formula	symmetry	method	result
NaAgS	P-6m2	GGA-PBEsol	C33 41.55 GPa; C44 6.50 GPa; Hill-averaged Poisson ratio 0.396; speed of sound (longitudinal, polycrystalline) 3.570 km/s; polycrystalline shear wave velocity 1.480 km/s; elastic Debye temperature θD 181.3 K
CaGeMg	#194	HSE	C33 43.46 GPa; C44 42.88 GPa; Hill-averaged Poisson ratio 0.178; speed of sound (longitudinal, polycrystalline) 5.313 km/s; polycrystalline shear wave velocity 3.324 km/s; elastic Debye temperature θD 380.4 K
Na5Al2	R-3m	HSE	C33 47.47 GPa; C44 3.53 GPa; Hill-averaged Poisson ratio 0.303; speed of sound (longitudinal, polycrystalline) 4.259 km/s; polycrystalline shear wave velocity 2.264 km/s; elastic Debye temperature θD 251.0 K
AuBaGaZn2	#107	GGA-PBEsol	C33 84.03 GPa; C44 24.81 GPa; directionally averaged bare plasma frequency 4.281 eV; ab-plane unscreened plasma frequency 4.245 eV; Drude plasma energy ħω_p along the c axis 4.352 eV; ρ × λ (directional average) 16.94 10⁻¹⁶ Ω m²
ordered TiSSe0.5Te0.5	#156	optB88-vdW	C33 43.85 GPa; C44 12.03 GPa; Hill-averaged Poisson ratio 0.244
Al4LaNb2	#139	GGA-PBEsol	C33 154.9 GPa; C44 47.24 GPa; Hill-averaged Poisson ratio 0.273; speed of sound (longitudinal, polycrystalline) 5.830 km/s; polycrystalline shear wave velocity 3.258 km/s; elastic Debye temperature θD 405.3 K
Se6SnTaTi	#156	rVV10	C33 44.94 GPa; C44 10.40 GPa; Hill-averaged Poisson ratio 0.266
MoSSe3Ta	#156	rVV10	C33 56.38 GPa; C44 9.21 GPa; Hill-averaged Poisson ratio 0.276
W3Mo2Ru	P4/mmm	GGA-PBEsol	C33 428.4 GPa; C44 126.3 GPa; directionally averaged bare plasma frequency 4.643 eV; ab-plane unscreened plasma frequency 4.871 eV; Drude plasma energy ħω_p along the c axis 4.147 eV; ρ × λ (directional average) 8.963 10⁻¹⁶ Ω m²
Zr2NiIn	P4/mmm	HSE	C33 163.2 GPa; C44 27.08 GPa; Hill-averaged Poisson ratio 0.405; speed of sound (longitudinal, polycrystalline) 4.371 km/s; polycrystalline shear wave velocity 1.749 km/s; elastic Debye temperature θD 221.2 K
NbSiTi	#139	GGA-PBEsol	C33 349.7 GPa; C44 99.54 GPa; Hill-averaged Poisson ratio 0.284; speed of sound (longitudinal, polycrystalline) 6.961 km/s; polycrystalline shear wave velocity 3.824 km/s; elastic Debye temperature θD 509.9 K
CaPdP	P63/mmc	GGA-PBEsol	C33 96.03 GPa; C44 32.65 GPa; directionally averaged bare plasma frequency 5.200 eV; ab-plane unscreened plasma frequency 6.229 eV; Drude plasma energy ħω_p along the c axis 1.877 eV; ρ × λ (directional average) 12.79 10⁻¹⁶ Ω m²